Computed values

compound & space group & theory & result \\
\hline
MnCo2Ni5 & Fmm2 & r2SCAN meta-GGA & abs(C$_{Q}$) for Co 23.8 MHz; frequency of the uppermost Co NQR line 5.09 MHz \\
CsLiMnS2 & I-4m2 & r2SCAN meta-GGA & abs(C$_{Q}$) for Li 0.018 MHz; frequency of the uppermost Li NQR line 0.009 MHz; electric field gradient (EFG) V$_{zz}$ at manganese nuclei 3.03 ×10²¹ V/m²; asymmetry parameter of the electric field gradient at Mn 0.00; abs(C$_{Q}$) for Mn 24.2 MHz; frequency of the uppermost Mn NQR line 7.25 MHz \\
hexagonal Al$_{3}$CuLa$_{3}$Pd$_{2}$ & P$\bar{6}$2m & r2SCAN meta-GGA & abs(C$_{Q}$) for Pd 254 MHz; frequency of the uppermost Pd NQR line 76.3 MHz; electric field gradient (EFG) V$_{zz}$ at copper nuclei -1.77 ×10²¹ V/m²; asymmetry parameter of the electric field gradient at Cu 0.00; abs(C$_{Q}$) for Cu 9.40 MHz; frequency of the uppermost Cu NQR line 4.70 MHz \\
CdI2-type vanadium dichloride & - & r2SCAN+U+rVV10 & abs(C$_{Q}$) for Cl 4.03 MHz; frequency of the uppermost Cl NQR line 2.04 MHz \\
trigonal Br$_{6}$CsMgU & P$\bar{3}$1c & r2SCAN+U & abs(C$_{Q}$) for Mg 0.735 MHz; frequency of the uppermost Mg NQR line 0.221 MHz; electric field gradient (EFG) V$_{zz}$ at bromine nuclei -9.70 ×10²¹ V/m²; asymmetry parameter of the electric field gradient at Br 0.52; abs(C$_{Q}$) for Br 72.4 MHz; frequency of the uppermost Br NQR line 37.8 MHz \\
trigonal Al$_{2}$Cl$_{8}$GaIn & P$\bar{3}$m1 & r2SCAN+rVV10 & abs(C$_{Q}$) for Ga 4.32 MHz; frequency of the uppermost Ga NQR line 2.16 MHz; electric field gradient (EFG) V$_{zz}$ at aluminum nuclei -0.93 ×10²¹ V/m²; asymmetry parameter of the electric field gradient at Al 0.00; abs(C$_{Q}$) for Al 3.30 MHz; frequency of the uppermost Al NQR line 0.989 MHz \\
orthorhombic GaHf$_{2}$NZr & Cmcm & r2SCAN meta-GGA & abs(C$_{Q}$) for Zr 54.1 MHz; frequency of the uppermost Zr NQR line 16.2 MHz; electric field gradient (EFG) V$_{zz}$ at gallium nuclei 7.09 ×10²¹ V/m²; asymmetry parameter of the electric field gradient at Ga 0.44; abs(C$_{Q}$) for Ga 29.3 MHz; frequency of the uppermost Ga NQR line 15.1 MHz \\
Zr2Co3Pt & R-3m & r2SCAN meta-GGA & abs(C$_{Q}$) for Co 34.7 MHz; frequency of the uppermost Co NQR line 7.12 MHz \\
Ga2Al2Sb2O9 & Pbam & r2SCAN meta-GGA & abs(C$_{Q}$) for Al 2.45 MHz; frequency of the uppermost Al NQR line 0.680 MHz; electric field gradient (EFG) V$_{zz}$ at antimony nuclei -37.2 ×10²¹ V/m²; asymmetry parameter of the electric field gradient at Sb 0.05; abs(C$_{Q}$) for Sb 489 MHz; frequency of the uppermost Sb NQR line 147 MHz \\
rhombohedral Cl$_{6}$InKTl$_{2}$ & R$\bar{3}$ & r2SCAN+rVV10 & abs(C$_{Q}$) for Cl 19.6 MHz; frequency of the uppermost Cl NQR line 9.85 MHz \\
BiNbSe & C2/m & r2SCAN meta-GGA & abs(C$_{Q}$) for Nb 20.2 MHz; frequency of the uppermost Nb NQR line 3.36 MHz; electric field gradient (EFG) V$_{zz}$ at selenium nuclei 5.75 ×10²¹ V/m²; asymmetry parameter of the electric field gradient at Se 0.74 \\
monoclinic B$_{2}$Ba$_{2}$ClLuO$_{6}$ & P2$_{1}$/m & r2SCAN meta-GGA & abs(C$_{Q}$) for Cl 2.57 MHz; frequency of the uppermost Cl NQR line 1.41 MHz \\
LaCoIrP2 & I-4m2 & r2SCAN meta-GGA & abs(C$_{Q}$) for Co 22.7 MHz; frequency of the uppermost Co NQR line 4.86 MHz; electric field gradient (EFG) V$_{zz}$ at phosphorus nuclei -1.30 ×10²¹ V/m²; asymmetry parameter of the electric field gradient at P 0.43 \\
tetragonal TiAs$_{2}$ (titanium diarsenide) & I4/mcm & r2SCAN meta-GGA & abs(C$_{Q}$) for As 99.2 MHz; frequency of the uppermost As NQR line 50.8 MHz \\
triclinic K$_{4}$Na$_{2}$Pd(HIO$_{6}$)$_{2}$·8H$_{2}$O & P$\bar{1}$ & r2SCAN meta-GGA & abs(C$_{Q}$) for I 122 MHz; frequency of the uppermost I NQR line 33.0 MHz \\
monoclinic Ca$_{2}$Cu$_{2}$Sn & C2/c & r2SCAN meta-GGA & abs(C$_{Q}$) for Cu 40.7 MHz; frequency of the uppermost Cu NQR line 20.4 MHz; electric field gradient (EFG) V$_{zz}$ at tin nuclei -1.08 ×10²¹ V/m²; asymmetry parameter of the electric field gradient at Sn 0.28 \\